Calculated properties

Formula & Space group & Functional & Volume per atom [Å³ per atom] \\
\hline
Cs2CaF4 & I4/mmm & r2SCAN & 21.4 \\
In2ZnGeN4 & I-42m, tetragonal & HSE06+D3 & 13.0 \\